cobalt aluminide (CoAl) [No. 166], C2/m ordering by revTPSS -> magnetic moment 0.40 Bohr magnetons per atom